Calculated properties

| compound | space group | method | result |
|---|---|---|---|
| Fr2NaAmCl6 | Fm-3m | r2SCAN+rVV10 shifted to the HSE06 gap | onset of direct absorption at 10 per μm 6.76 eV; direct absorption at 589 nm 0.00 per μm; efficiency of an ideal solar cell 0.5 μm thick by direct absorption 1.4 % |
| Ga2Ti6N | I4/mmm | r2SCAN | states at the Fermi level per eV per atom of its element (Ti 3d) 0.88; states at the Fermi level per eV per atom of its element (Ga 4s) 0.007; states at the Fermi level per eV per atom of its element (Ga 4p) 0.090; states at the Fermi level per eV per atom of its element (N 2p) 0.091 |
| VAlB4 | P6/mmm | r2SCAN | formation energy -0.38 eV/atom |
| CrCsBr3 | C2/c | r2SCAN+U+rVV10 | gap slope with pressure -93.3 meV/GPa; calculated gap slope with log volume 1.66 eV; calculated least direct gap slope with log volume 1.36 eV; log moment slope with log volume 0.09; hydrostatic bulk modulus 17.8 GPa |